First-principles data

ωB97M-V/SMD//B3LYP-D4 run on the first intermediate in the aqueous cleavage of the Si-As bond of SiF3-AsH2 (a cluster model of arsenic-doped silicon) by HF2⁻, 3 further explicit waters, etchant at 1 mol/L, associative path; at this point: adduct finished: Wiberg bond index of the Si–As bond to the leaving group = 0.90, IAO charge on the central Si atom = 1.75 e, leaving-arsenic IAO charge = -0.14 e